DFT results

an isolated slab with 12 metal-atom layers built from bulk P42/nmc HfO2 in the (110) orientation (indexing cell: 3.6 × 3.6 × 5.2 Å, adsorbates: none) was studied in r2SCAN+rVV10 (remark: not checked against measurements; it may have no barrier to the lower form; only metastable), where its surface energy (mean of both faces) equals 2.1 J/m2, its energy relative to the bulk monoclinic (P21/c) phase equals 407.8 meV per cation, its energy above the lowest structure found for this film equals 130 meV per cation and its magnitude of the difference between its faces' vacuum levels equals 0.01 eV.